Computed values

- monoclinic In$_3$Al$_2$P$_4$As [Cm], Pb incorporated on the In sublattice (site 2 of 3), site fraction 1/9: r²SCAN total spin magnetic moment of the cell 1 μ_B, largest single-site spin moment (m$_{max}$) 0.097 μ_B
- 2H-SnS2 [P-3m1]: LDA (remark: doubtful: it includes the strain energy of another functional's geometry) formation energy -0.50 eV/atom; vs experiment: formation enthalpy -154 kJ/mol (298 K)
- rhombohedral Ni$_2$Cu$_3$ [R$\bar{3}$m], (10$\bar{1}$1) surface, 6.4 Å thick film: GGA-PBE calculated energy band gap 0.00 eV
- h-BN-type MgO, (11$\bar{2}$0) surface, 8.7 Å thick film: LAK calculated minimum direct energy gap 3.568 eV; vs experiment: bulk MgO (Fm-3m): band gap 7.67 eV (ground-state structure, not zinc-blende)
- Al$_2$SeS, 2D form: PBE+D3(BJ) (remark: doubtful) conduction band minimum below the vacuum level 3.99 eV
- tetragonal MgPbO$_2$ [P4mm], 2D form, 2 ML: rev-vdW-DF2 electron effective mass m* 0.40 m_e
- monoclinic SnPb$_2$Ge$_8$Si$_3$ [Cm]: PET-OMat-S (machine-learned potential) mean atomic volume 26.1 Å³/atom
- trigonal Ta$_3$NbS$_8$ [P$\bar{3}$m1], 2D form, layer number N = 1: r2SCAN+D3(BJ) (remark: doubtful) average DOS within approximately ±0.2 eV of the Fermi level 0.470 states/eV per atom
- Mo3ReS8 [Pmm2], V substituting for Mo (site 1 of 3), 1 in 6: r2SCAN+rVV10 substitution energy -0.55 eV
- rhombohedral W$_6$Cr$_7$ [R$\bar{3}$m], (10$\bar{1}$1) surface, 8.2 Å thick film: r²SCAN (remark: doubtful) average DOS within approximately ±0.2 eV of the Fermi level 1.048 states/eV per atom
- chalcopyrite CuInSe$_2$ [I$\bar{4}$2d], (1 1 0) surface, 4.1 Å thick film: GGA-PBEsol conduction band minimum below the vacuum level 4.04 eV; vs experiment: CuInSe2 (I-42d): electron affinity 4.58 eV
- wurtzite GaSb, (10$\bar{1}$0) surface, 3.7 Å thick film: HSE06@PBE VBM depth below vacuum 5.24 eV; vs experiment: GaSb (F-43m): ionisation energy 4.8 eV (photoemission threshold)